## CuMgSTe in P4/mmm, at 1.5 GPa
MS-B86bl results
remark: doubtful
reflectance at 589 nm: 15.18 %